Calculated properties

r²SCAN gives Sc4MgCo3 (P4/mmm, #123) an interband ε2 (3 eV) of 14 and an interband ε2 (5 eV) of 8.6.
r²SCAN gives Sc5TaC4 (C2/m, #12) an interband ε2 (3 eV) of 8.2 and an interband ε2 (5 eV) of 7.5.
r²SCAN predicts that SrAg3Sn (Cm, #8) has an interband ε2 (0.5 eV) of 20, an interband ε2 (0.75 eV) of 30, an interband ε2 (1 eV) of 27, an interband ε2 (1.25 eV) of 23, an interband ε2 (1.5 eV) of 22 and an interband ε2 (2 eV) of 25.
r²SCAN predicts that Sc2HfAu3 (Cmmm, #65) has an interband ε2 (0.5 eV) of 63, an interband ε2 (0.75 eV) of 34, an interband ε2 (1 eV) of 15, an interband ε2 (1.25 eV) of 9.6, an interband ε2 (1.5 eV) of 8.6 and an interband ε2 (2 eV) of 6.8.
r²SCAN gives CaCoSi3 (I4mm, #107) an interband ε2 (3 eV) of 14 and an interband ε2 (5 eV) of 11.
r²SCAN gives ScMg6Ag (P4/mmm, #123) an interband ε2 (0.5 eV) of 92, an interband ε2 (0.75 eV) of 55, an interband ε2 (1 eV) of 55, an interband ε2 (1.25 eV) of 45, an interband ε2 (1.5 eV) of 33 and an interband ε2 (2 eV) of 20.
r²SCAN predicts that Y3Mg3Pt2Ga (P-62m, #189) has an interband ε2 (0.5 eV) of 83, an interband ε2 (0.75 eV) of 45, an interband ε2 (1 eV) of 26, an interband ε2 (1.25 eV) of 26, an interband ε2 (1.5 eV) of 26 and an interband ε2 (2 eV) of 18.
r²SCAN gives Sr2Ir4Ga3Ge (P-4m2, #115) an interband ε2 (0.5 eV) of 48, an interband ε2 (0.75 eV) of 31, an interband ε2 (1 eV) of 22, an interband ε2 (1.25 eV) of 25, an interband ε2 (1.5 eV) of 29 and an interband ε2 (2 eV) of 23.
r²SCAN predicts that YAgAl2 (R-3m) has an interband ε2 (3 eV) of 15 and an interband ε2 (5 eV) of 6.7.
r²SCAN gives Ti3MnC2As2 (P3m1, #156) an interband ε2 (3 eV) of 17 and an interband ε2 (5 eV) of 11.
r²SCAN gives Y2HfRh5B2 (P4/mbm, #127) an interband ε2 (3 eV) of 13 and an interband ε2 (5 eV) of 12.
r²SCAN predicts that NdCu4Ag (F-43m, #216) has an interband ε2 (0.5 eV) of 163, an interband ε2 (0.75 eV) of 53, an interband ε2 (1 eV) of 29, an interband ε2 (1.25 eV) of 13, an interband ε2 (1.5 eV) of 6.9 and an interband ε2 (2 eV) of 19.
r²SCAN gives ordered SrSn1.5Ge0.5 (Imm2, #44) an interband ε2 (3 eV) of 9.8 and an interband ε2 (5 eV) of 5.8.
r²SCAN gives Ti2TeS2 (P21/m) an interband ε2 (3 eV) of 10 and an interband ε2 (5 eV) of 7.8.
r²SCAN predicts that ZrNb (Pmmn, #59) has an interband ε2 (3 eV) of 18 and an interband ε2 (5 eV) of 12.
r²SCAN predicts that AuAl7 (Fm-3m, #225) has an interband ε2 (0.5 eV) of 237, an interband ε2 (0.75 eV) of 211, an interband ε2 (1 eV) of 85, an interband ε2 (1.25 eV) of 49, an interband ε2 (1.5 eV) of 49 and an interband ε2 (2 eV) of 31.
r²SCAN predicts that Sr3Mg2Al4 (C2/m) has an interband ε2 (3 eV) of 11 and an interband ε2 (5 eV) of 3.4.
r²SCAN predicts that Ca3Hf2ZrP6 (C2/m) has an interband ε2 (3 eV) of 5.9 and an interband ε2 (5 eV) of 9.9.
r²SCAN predicts that ScZr2Ru3 (P4/mmm, #123) has an interband ε2 (0.5 eV) of 29, an interband ε2 (0.75 eV) of 18, an interband ε2 (1 eV) of 10, an interband ε2 (1.25 eV) of 18, an interband ε2 (1.5 eV) of 25 and an interband ε2 (2 eV) of 21.
r²SCAN gives FeCuAl2 (P4/mmm, #123) an interband ε2 (0.5 eV) of 41, an interband ε2 (0.75 eV) of 22, an interband ε2 (1 eV) of 19, an interband ε2 (1.25 eV) of 33, an interband ε2 (1.5 eV) of 33 and an interband ε2 (2 eV) of 17.
r²SCAN gives La3Cu4P4O2 (I4/mmm) an interband ε2 (3 eV) of 13 and an interband ε2 (5 eV) of 6.0.
r²SCAN predicts that Y3Pd2Ga7 (Cmmm, #65) has an interband ε2 (0.5 eV) of 44, an interband ε2 (0.75 eV) of 45, an interband ε2 (1 eV) of 42, an interband ε2 (1.25 eV) of 41, an interband ε2 (1.5 eV) of 35 and an interband ε2 (2 eV) of 19.
r²SCAN gives CaMgPt2Ge2 (P-3m1, #164) an interband ε2 (3 eV) of 11 and an interband ε2 (5 eV) of 6.7.
r²SCAN predicts that ScGa2 (I4_1/amd, #141) has an interband ε2 (0.5 eV) of 98, an interband ε2 (0.75 eV) of 62, an interband ε2 (1 eV) of 47, an interband ε2 (1.25 eV) of 35, an interband ε2 (1.5 eV) of 26 and an interband ε2 (2 eV) of 29.
r²SCAN predicts that YCu6O8Cl (Fm-3m, #225) has an interband ε2 (3 eV) of 4.9 and an interband ε2 (5 eV) of 1.9.
r2SCAN+rVV10 gives CaAuBi2 (I4/mmm, #139) an interband ε2 (3 eV) of 10 and an interband ε2 (5 eV) of 5.9.
r²SCAN gives Ag4InGa4 (P4_2/nmc, #137) an interband ε2 (3 eV) of 11 and an interband ε2 (5 eV) of 3.5.
r²SCAN predicts that ZrNbB4 (Immm, #71) has an interband ε2 (3 eV) of 13 and an interband ε2 (5 eV) of 10.
r²SCAN gives Y2B3C (Pmm2) an interband ε2 (3 eV) of 12 and an interband ε2 (5 eV) of 7.0.
r²SCAN predicts that Ca2Rh5B2Bi (P4/mbm, #127) has an interband ε2 (3 eV) of 12 and an interband ε2 (5 eV) of 9.2.
r²SCAN predicts that In3Ga4Sn (Pmmn, #59) has an interband ε2 (0.5 eV) of 215, an interband ε2 (0.75 eV) of 141, an interband ε2 (1 eV) of 95, an interband ε2 (1.25 eV) of 64, an interband ε2 (1.5 eV) of 45 and an interband ε2 (2 eV) of 24.
r²SCAN predicts that Mg7Al3 (C2/m, #12) has an interband ε2 (3 eV) of 4.9 and an interband ε2 (5 eV) of 0.90.